Bi2ZnO4 in C2/m / r²SCAN+rVV10 / calculated 1L band gap: 2.69 eV / calculated monolayer band gap with spin-orbit coupling: 2.46 eV
NpSeBr in Pmmn / HSE / calculated 1L band gap: 2.35 eV
MgAs2Te4 in R-3m / HSE / calculated 1L band gap: 1.18 eV
PdIBr4 in P-1 / r²SCAN+rVV10 / calculated 1L band gap: 0.48 eV / calculated monolayer band gap with spin-orbit coupling: 0.46 eV
PdS2 in Pbca / HSE / calculated 1L band gap: 2.25 eV
Sb2S3 in P21/m / HSE / calculated 1L band gap: 1.59 eV
AlHBr4 in C2/c / HSE / calculated 1L band gap: 4.99 eV
ScVCl6 in C2/c / HSE / calculated 1L band gap: 2.96 eV